Computed values

[rev-vdW-DF2] orthorhombic copper(I) gallium oxide (CuGaO₂) (Cmc2₁, No. 36), under biaxial strain of +1% in the (001) plane: energy relative to the unstrained cell = 1.350 meV/atom, mean in-plane stress, positive in tension = 1.988 GPa
[PBE] rhombohedral zinc tin trioxide (ZnSnO₃) (R32, No. 155), under biaxial strain of +2.4% in the (0001) plane (remark: doubtful): energy relative to the unstrained cell = 12.27 meV/atom
[GFN1-xTB (tight binding)] rhombohedral ordered In₀.₂₅Ga₀.₂₅Al₀.₅P (R3m, No. 160), +1.5% (101̄0) biaxial strain, out-of-plane dimension fixed: energy relative to the unstrained cell = 5.163 meV/atom, mean in-plane stress, positive in tension = 2.344 GPa
[r2SCAN] cubic potassium hexabromoselenate(IV) (K₂SeBr₆) (Fm3̄m, No. 225), +2% uniaxial deformation along [111]: energy relative to the unstrained cell = 0.849 meV/atom, uniaxial stress, positive in tension = 0.442 GPa
[LDA] rhombohedral B₂Ga₃NP₄ (R3m, No. 160), applied [0001]–[112̄0] shear of +6.75%: energy relative to the unstrained cell = 13.56 meV/atom, shear stress = 4.315 GPa
[PET-MAD-S 1.6+D3(BJ) (machine-learned potential)] trigonal ordered WSe₁.₇₅Te₀.₂₅ (P3m1, No. 156), -3.6% (0001) biaxial strain, out-of-plane dimension fixed: energy relative to the unstrained cell = 39.99 meV/atom, mean in-plane stress, positive in tension = -8.882 GPa
[PBEsol] trigonal ordered Cd₀.₅Zn₀.₅S₀.₅Se₀.₅ (P3m1, No. 156), under biaxial strain of -1% in the (0001) plane: energy relative to the unstrained cell = 1.508 meV/atom, mean in-plane stress, positive in tension = -1.025 GPa
[PBE] cubic C₃GeSi₄ (P4̄3m, No. 215), -1% uniaxial deformation along [111]: energy relative to the unstrained cell = 1.168 meV/atom, uniaxial stress, positive in tension = -2.983 GPa
[MACE-MPA-0 (machine-learned potential)] rhombohedral Al₂GaO₆Sc (R3, No. 146), applied [11̄00]–[0001] shear of +3.38%: energy relative to the unstrained cell = 3.136 meV/atom, shear stress = 3.015 GPa
[SevenNet-0 (machine-learned potential)] rutile VO2 (P42/mnm), +2.4% biaxial strain in the (001) plane, other dimensions held: energy relative to the unstrained cell = 10.21 meV/atom, mean in-plane stress, positive in tension = 5.527 GPa
[PET-OMat-S (machine-learned potential)] rhombohedral ordered InSb₀.₈As₀.₂ (R3m, No. 160), -3% uniaxial deformation along [0001]: energy relative to the unstrained cell = 6.531 meV/atom, uniaxial stress, positive in tension = -1.880 GPa
[rigid-ion Morse (force field)] monoclinic titanium orthosilicate (TiSiO₄) (C2, No. 5), under biaxial strain of +1% in the (001) plane: energy relative to the unstrained cell = 2.449 meV/atom, mean in-plane stress, positive in tension = 1.946 GPa
[rigid-ion Morse (force field)] monoclinic ordered Sn₀.₂₅Ge₀.₂₅Si₀.₅O₂ (Pm, No. 6), under biaxial strain of +2% in the (001) plane: energy relative to the unstrained cell = 9.905 meV/atom, mean in-plane stress, positive in tension = 8.196 GPa
[LDA] tetragonal C₃Si₂Sn (I4̄m2, No. 119), under biaxial strain of -2.4% in the (001) plane: energy relative to the unstrained cell = 16.64 meV/atom, mean in-plane stress, positive in tension = -9.843 GPa
[GFN1-xTB (tight binding)] monoclinic CoNi₃Si₄ (Pm, No. 6), under biaxial strain of +3% in the (010) plane: energy relative to the unstrained cell = 7.985 meV/atom, mean in-plane stress, positive in tension = 3.272 GPa
[LDA] hexagonal boron nitride (BN) (P6̄m2, No. 187), under biaxial strain of +2% in the (0001) plane: energy relative to the unstrained cell = 23.24 meV/atom, mean in-plane stress, positive in tension = 21.05 GPa
[MEAM (force field)] tetragonal CoMnNi₆ (P4/mmm, No. 123), under biaxial strain of -1.6% in the (001) plane: energy relative to the unstrained cell = 4.291 meV/atom, mean in-plane stress, positive in tension = -3.970 GPa
[PET-OMAD-S (machine-learned potential)] Hf2TiN3 (P-3m1), +3% biaxial strain in the (0001) plane: energy relative to the unstrained cell = 21.98 meV/atom, mean in-plane stress, positive in tension = 10.80 GPa
[r2SCAN] VCoSi (F-43m), +1% biaxial strain in the (001) plane: energy relative to the unstrained cell = 3.101 meV/atom, mean in-plane stress, positive in tension = 3.774 GPa
[PET-OMAD-S (machine-learned potential)] ScPb2NbO6 (Amm2), -1% biaxial strain in the (100) plane: energy relative to the unstrained cell = 1.577 meV/atom, mean in-plane stress, positive in tension = -1.911 GPa
[MACE-MPA-0 (machine-learned potential)] PdNi3 (C2/m), +2.4% uniaxial strain along [001]: energy relative to the unstrained cell = 2.939 meV/atom, uniaxial stress, positive in tension = 3.353 GPa
[PBEsol+D3(BJ)] trigonal Al₄As₅Ga₂P (P3m1, No. 156), applied [0001]–[11̄00] shear of +1.2%: energy relative to the unstrained cell = 0.317 meV/atom, shear stress = 0.385 GPa
[GFN1-xTB (tight binding)] monoclinic ordered Ge₀.₂Si₀.₈C (Cm, No. 8), +1.5% uniaxial deformation along [010]: energy relative to the unstrained cell = 2.640 meV/atom, uniaxial stress, positive in tension = 4.939 GPa
[PET-OMAD-S (machine-learned potential)] rhombohedral ordered Sc₀.₇₅Al₀.₂₅N (R3̄m, No. 166), -1% uniaxial deformation along [112̄0]: energy relative to the unstrained cell = 1.278 meV/atom, uniaxial stress, positive in tension = -3.946 GPa